Computed values

We ran r2SCAN on a freestanding (110) thin film (t = 1.13 nm) of cubic CoSi2 (space group Fm-3m) (6 atomic layers, with 5 H atoms/nm² adsorbed in an ordered layer on the top face) and found that its z(H) − z(highest film atom) is 0.96 Å, its smallest H adatom–Co nearest-neighbour separation is 1.63 Å and its smallest H adatom–Si nearest-neighbour separation is 1.66 Å.